DFT results

γ-molybdenum monocarbide (shear strain of +2.25% between the [1-100] and [11-20] directions) was studied in GGA-PBE, where its density of states within about 0.2 eV of the Fermi level equals 0.213 states/eV per atom, its mean Fermi velocity equals 5.561 10⁵ m/s, its energy relative to the unstrained cell equals 3.242 meV/atom and its shear stress equals 4.431 GPa.

Within GGA-PBEsol, a sheet of InGaSe2 (+2% uniaxial strain along a shortest lattice vector) is found to have a theoretical smallest direct gap of 1.545 eV.

Within GGA-PBE, monoclinic In<sub>3</sub>PAsSb (space group No. 6) is found to have a theoretical band gap of 0.0 eV.

In4GaSb5 (space group Imm2) was studied in r²SCAN, where its volume equals 34 Å³/atom.

MnP-type nickel monosilicide (space group No. 62) (ε<sub>biax</sub> = +0.8% in the (001) plane) was studied in LDA, where its energy relative to the unstrained cell equals 1.530 meV/atom and its mean in-plane stress, positive in tension equals 2.572 GPa.

wurtzite ZnTe (space group P63mc) was studied in GGA-PBEsol, where its bulk modulus equals 51 GPa. In experiments on ZnTe (F-43m), the bulk modulus is 50.9 GPa.

CuGaI4 (space group I-4) (+2.25% biaxial strain in the (001) plane) was studied in GGA-PBEsol, where its hole mass (harmonic mean over directions) equals 0.806 m_e, its energy relative to the unstrained cell equals 0.728 meV/atom and its mean in-plane stress, positive in tension equals 0.153 GPa.

monoclinic Sc<sub>3</sub>AlN<sub>4</sub> (space group No. 6) was studied in GGA-PBE, where its density equals 3.534 g/cm³, its mean distance to the nearest neighbour equals 2.042 Å, its lattice constant a equals 4.524 Å, its lattice constant b equals 3.579 Å, its lattice constant c equals 6.322 Å and its β of the conventional cell equals 90.04 °.